Crystal  Case  Theory  Remark  C_Q(¹⁷O) [MHz]  Electric field gradient asymmetry parameter
low-density amorphous InGaZnO4 (5.24 g/cm³)  O atom (bonded to 1 In and 2 Ga; 3.35 Å from the defect) at interstitial H (charge -1; as H on metal; nearest metals Ga at 1.6 Å, In at 2.0 Å, Ga at 2.9 Å, Ga at 3.1 Å and Ga at 3.1 Å)  r²SCAN  such values missed their lab check; a learned potential made the glass; usually not the lowest form at this charge  3.28  0.38